Calculated properties

Within r2SCAN meta-GGA, orthorhombic Ga5NiIr6 in Immm (remark: doubtful) is found to have a lowest optical phonon at the zone centre (negative if imaginary) of 79.51 cm⁻¹. monoclinic Te2AsPS in C2/m was studied in PET-OMAD-S+D3(BJ) (machine-learned potential), where its energy of formation equals -0.03 eV/atom. Within r2SCAN meta-GGA, Re substituting for Ge (site 1 of 3) in CaGe2O5 in P-1 (1 in 8) is found to have a net spin moment of the cell of 3 μB. Within DFT (PBEsol), Al2S2Se in I41md is found to have an elastic constant C33 of 49.54 GPa, an elastic constant C44 of 21.12 GPa, a highest zone-centre vibration of the computed cell of 500.2 cm⁻¹, a Poisson's ratio (Hill average) of 0.226, a longitudinal speed of sound in a polycrystal of 4.490 km/s and a transverse speed of sound in a polycrystal of 2.671 km/s. Within HSE06 hybrid DFT, the (0001) surface of ilmenite-type MnNaCl3 (12.3 Å film) is found to have a net moment of 1.00 μB/atom. Within r2SCAN meta-GGA, the (001) surface of tetragonal Pd4Te in P-42_1c (14.4 Å film) is found to have a mean distance to the nearest neighbour of 2.603 Å, a distance between the film's outermost nuclei of 12.63 Å and a shortest distance between two atoms of 2.581 Å. The (001) surface of inverse trirutile Cr2TeO6 (18.3 Å film) was studied in HSE06 hybrid DFT, where its electron affinity equals 5.67 eV. orthorhombic Pt2Hf3Mg in Pmc2_1 was studied in r2SCAN meta-GGA, where its lattice constant a equals 4.500 Å, its lattice constant b equals 8.059 Å, its lattice constant c equals 6.567 Å, its density equals 13.25 g/cm³, its mean distance to the nearest neighbour equals 2.667 Å and its shortest distance between two atoms equals 2.631 Å. Within PET-OMat-S (machine-learned potential), HfZr3Co4Ni4Zn4 in P-43m is found to have a bulk modulus of 144 GPa. Within r²SCAN+SOC, the (001) surface of Nb5Ru6Pd in Immm (19.1 Å film) is found to have a calculated band gap of 0.00 eV. Within HSE06+D3, a neutral Zr-on-Hf antisite in HfZrS2Se2 in P21/m (24-atom cell) is found to have a mean outward shift of the defect site's first shell of neighbours of 0.018 Å and a largest shift of a host atom of 0.024 Å. The (001) surface of TaPt2 in Pnma (4.3 Å film) was studied in DFT (PBEsol), where its surface energy equals 2.36 J/m2. Y4ScSiTe5 in C2/m was studied in r2SCAN meta-GGA, where its density of states within about 0.4 eV of the Fermi level equals 0.254 states/eV per atom and its energy of mixing from Sc5SiTe5 and Y5SiTe5 in the C2/m structure equals 22.44 meV/atom. The (110) surface of tetragonal Mo2Nb in I4/mmm (11.2 Å film) was studied in BLYP, where its work function equals 3.69 eV. Within r2SCAN meta-GGA, TaVSi in P4/nmm is found to have a lattice constant a of 3.535 Å, a lattice constant c of 6.967 Å, a density of 9.916 g/cm³, a mean distance to the nearest neighbour of 2.540 Å and a shortest distance between two atoms of 2.500 Å. Within r²SCAN+D3(BJ), neutral V(Cd) (site 3 of 3) in monoclinic ZnCd3Te4 in Pm (32-atom cell, from the pure elements) (remark: doubtful: it includes the strain energy of another functional's geometry) is found to have a defect formation energy of 2.91 eV. Within HSEsol, monoclinic SnHgCu2SeTe3 in Cm is found to have a density of states within about 0.4 eV of the Fermi level of 0.043 states/eV per atom. monoclinic CoPS in P2_1/c was studied in r²SCAN+rVV10, where its mean electron mass equals 1.47 m_e. Within DFT (PBEsol), a neutral C-on-Ge antisite (next to 3 Ge and 1 Si) in Ge3Si2C in P3m1 (24-atom cell, from the pure elements) is found to have a defect formation energy of 0.68 eV. Within HSE06 hybrid DFT, Li(Ti) in C54 TiSi2 (8.33% Li) is found to have a density of states within about 0.4 eV of the Fermi level of 0.295 states/eV per atom. A sheet of monoclinic PtSn4S10 in C2/m (1 layer) was studied in N12, where its ionization energy equals 6.35 eV. Within r2SCAN meta-GGA, SrCaMg5Ag in Pm is found to have a density of 2.748 g/cm³, a mean distance to the nearest neighbour of 3.009 Å, a lattice constant a of 5.854 Å, a lattice constant b of 5.136 Å, a lattice constant c of 7.221 Å and a β of the conventional cell of 96.31 °. P(O) in cubic Cu3Ru4LaO12 in Im-3 (1 in 24) was studied in r2SCAN meta-GGA, where its lattice constant a equals 7.516 Å, its mean distance from the doped site to its 3 nearest neighbours equals 2.097 Å and its change in volume per atom equals 2.616 %. Neutral V(Ca) in orthorhombic PdCaO3 in Cmcm (30-atom cell, from the pure elements) was studied in r2SCAN meta-GGA, where its defect formation energy equals 8.68 eV.